Computed values

| compound | space group | system | theory | remark | result |
|---|---|---|---|---|---|
| methylated amorphous SiO2 (a model of SiOCH), with 2.8 Si-CH3 and 1.4 OH per nm² | - | (1-ethyl-1,4-cyclohexadiene)(ethylbenzene)ruthenium adsorbed on a full inhibitor layer of acetic acid (bound by AcOH + OH* → C2H3O2* + H2O; 0.7 per nm²), 1.45 nm² cell | transition-state theory on ωB97M-V//r2SCAN+rVV10 | not checked against measurements; crowded by its periodic images; one patch of a glass that a learned potential made; the slab may have a lower form; with estimated vibrations | Arrhenius activation energy of molecular desorption (250 °C) 0.79 eV; log10 of the rate constant of molecular desorption in s⁻¹ (150 °C) 9.7; log10 of the rate constant of molecular desorption in s⁻¹ (250 °C) 11.5; log10 of the rate constant of molecular desorption in s⁻¹ (350 °C) 12.7 |
| amorphous Si3N4 with surface densities of 4.3 NH2 and 4.3 NH per nm² | - | reaction [C5H7O2]* + RuCpEt(CO)2 → [C5H7O2]Ru(C5H5)Et(CO)* + CO (RuCpEt(CO)2 = dicarbonyl(cyclopentadienyl)(ethyl)ruthenium) at a full inhibitor layer of acetylacetone (enol) (bound by Hacac + NH2* → C5H7O2* + NH3; 3.4 per nm²), less one molecule per cell,, supercell area of 1.16 nm² | HSE06-D3(BJ)//r2SCAN+rVV10 | not checked against measurements; its edge-sharing tetrahedra may be unusually reactive; one patch of a glass that a learned potential made; the slab has a lower form | reaction energy (from the separated reactants to the adsorbed products) 0.89 eV |
| In2O3:Hf (Ia-3, [Hf] = 9.5×10²⁰ cm⁻³, 3.12% of In sites) | - | periodically repeated neutral dopants, site with 6 O neighbors and point symmetry 2, r2SCAN lattice constants of the pristine host, no SOC | HSE06 on r2SCAN geometries | this method missed its lab check; another form is close in energy, and other methods may prefer it | calculated change in the band gap (undoped host with as many electrons in jellium) -0.108 eV; rise of the absorption edge (undoped host with as many electrons in jellium) 1.134 eV; optical effective mass (undoped host with as many electrons in jellium) 0.368 m_e; unscreened plasma energy (undoped host with as many electrons in jellium) 1.89 eV |
| single N atom on a pristine freestanding 1H-MoS2 monolayer | - | - | rev-vdW-DF2 on r2SCAN+rVV10 geometries | r2SCAN+rVV10 missed the one such barrier measured; bonds of the sheet break open; partly strain, at r2SCAN+rVV10's lattice constant | energy relative to the free atom (at the transition state for passing through) -0.28 eV; energy relative to ½ N2 (at the transition state for passing through) 4.84 eV |
| first transition state in the aqueous cleavage of the Si-O bond of Si(OH)3-OGe(OH)3 (a cluster model of SiGe's oxide) by water (helped by H3PO4) | - | 3 further explicit waters, etchant at 1 mol/L, associative path; at this point: Si-O forms | B3LYP-D4/C-PCM | - | Si-O distance (bond to the leaving group) 1.623 Å; magnitude of the imaginary frequency 156 cm-1; Si-O distance (forming bond) 2.264 Å; angle between the forming bond and the bond to the leaving group 85 degrees |
| unimolecular gas-phase decomposition of OCH2CF3 to CF3 + HCHO | - | parent molecule: 2,2,2-trifluoroethoxyl radical | B2GP-PLYP-D3(BJ)//ωB97X-D3(BJ) | not checked against measurements | bond dissociation energy at 0 K 0.72 eV |
| antipolar orthorhombic (Pbca) HfO2 with Se on 6.25% of the anion sites | - | Hf32O60Se4 cell at its equilibrium lattice parameters | HSE06 on r2SCAN+rVV10 geometries | not checked against measurements | energy relative to the polar Pca21 phase -16.5 meV per formula unit |
| gas-phase reaction CoCl2(tmeda) → CoCl(tmeda) + Cl | - | tmeda: tetramethylethylenediamine | a collision-limit estimate on CCSD(T)//PBE0-D3(BJ) | not checked against measurements; the program warned about an electronic state | log10 of an upper bound on the high-pressure rate constant in s⁻¹ (200 °C) -29.0; log10 of an upper bound on the high-pressure rate constant in s⁻¹ (300 °C) -21.0; log10 of an upper bound on the high-pressure rate constant in s⁻¹ (400 °C) -15.4 |
| Si(110) with H termination away from the reaction site | - | reaction SiHCl3(g) → SiHCl2* + Cl* (dissociative adsorption) at two top atoms that surface each other across a trough (bare Si and bare Si), surface supercell of 1.25 nm² | transition-state theory on RPBE//r2SCAN+rVV10 | r2SCAN+rVV10 missed its lab check on barriers | log10 of the rate of crossing the barrier in s⁻¹ (from the gas at 1 Torr, per free site, 400 °C) -4.0; log10 of the rate of crossing the barrier in s⁻¹ (from the gas at 1 Torr, per free site, 600 °C) -2.7; log10 of the rate of crossing the barrier in s⁻¹ (from the gas at 1 Torr, per free site, 800 °C) -1.8; log10 of the rate of crossing the barrier in s⁻¹ (from the gas at 1 Torr, per free site, 1000 °C) -1.2 |
| gaseous TaEtCl⁺ | - | triplet, rearranged, cation of: chloro(ethyl)tantalum | B2GP-PLYP-D3(BJ)//ωB97X-D3(BJ) | the singlet is spin-contaminated, so the true gap is probably about twice this | electronic energy of the singlet relative to the triplet 0.14 eV |
| polar orthorhombic (Pca21) HfO2 with Si on 6.25% of the cation sites | - | (001) film at -1% biaxial strain, one quasi-random Hf30Si2O64 cell, single domain, axis 1 the long one and 3 along the polarization as counted from fluorite | r2SCAN+rVV10 | - | clamped-ion piezoelectric constant e33 0.56 C/m²; internal-strain part of the piezoelectric constant e33 -2.17 C/m²; clamped-ion elastic constant C33 479 GPa |
| Al3Lu | Pm-3m, no. 221 | vacancy-mediated Lu self-diffusion jump, jump distance 4.16 Å, fractional displacement (1, 0, 0) | RPBE + a wind-force scattering model | the same calculation in r2SCAN missed its lab check; another atom leaves its site on the way; its sign is often wrong in transition metals | electron-wind coefficient K, the wind's effective charge times the resistivity (negative if pushed along the electron flow) (current along the jump) -211 μΩ cm |
| bare Pt(111) | - | one impact of a neutral 14.3 eV Xe atom, incident at 45° from the normal, on a line that passes 0.70 Å from Pt at the top and 1.57 Å from Pt at the top, slab at 0 K, depths below the host's highest atom, negative above it | r2SCAN molecular dynamics | one trajectory, not a mean | kinetic energy of the slab (at 90.5 fs) 1.35 eV; kinetic energy of the slab (at 94.6 fs) 2.58 eV; kinetic energy of the slab (at 141.6 fs) 4.21 eV; kinetic energy of the slab (at 187.1 fs) 3.34 eV; kinetic energy of the slab (at 209.8 fs) 3.42 eV; kinetic energy of the slab (at 255.5 fs) 2.35 eV |
| Al self-diffusion along the coherent interface of Al(111) with Ti-terminated TiN(111) | - | coincidence-site match of 1:1 surface cells, θ = 0°, TiN strain -5.6%, -5.6% | RPBE | the same calculation in r2SCAN missed its lab check; an idealized interface | migration barrier of the Al vacancy (along [-101]) 0.61 eV; migration barrier of the Al vacancy (along [1-21]) 0.61 eV |
| organosilicate glass (SiCOH) with CH3/Si = 1 (Si22C22O33H66 model) | - | one Ne atom, most stable site in a single supercell, center 2.6 Å from the nearest unperturbed host atom, shortest guest–host distance d(Ne–H) = 2.62 Å | rev-vdW-DF2 on r2SCAN+rVV10 geometries | not checked against measurements; the glass is a bond-switching model | solution energy (from the free gas, negative if bound) -0.10 eV |
| tetragonal perovskite PTO | - | C atom occupying a Ti lattice site (C(Ti)) | r2SCAN | - | distance from the C atom to its nearest neighbour, O (charge +2) 1.26 Å; displacement of the C atom from the lattice site (charge +2) 1.04 Å; distance from the C atom to its nearest neighbour, O (charge 0) 1.27 Å; displacement of the C atom from the lattice site (charge 0) 1.02 Å |